DFT results

At the r2SCAN+rVV10 level, Hf(MeCp)2Me(OMe) adsorbed on α-cristobalite SiO2(101) with 4.9 single silanols per nm² (associative (non-dissociative) adsorption at 0.61 nm⁻²) shows a shortest H···O hydrogen-bond distance (surface O-H donor) of 1.59 Å, a largest Δd(Hf-O) on adsorption of 0.075 Å, a largest Δd(Hf-C) on adsorption of 0.034 Å and a largest Δd(C-O) on adsorption of 0.032 Å.